Calculated properties

MgCd6Te7 (R3m)
functional: HSE
calculated band gap Eg: 1.7 eV

ZrTiS₄ (P2/m, no. 10), +3% biaxial strain parallel to (100)
functional: optB88-vdW
calculated band gap Eg: 0.3 eV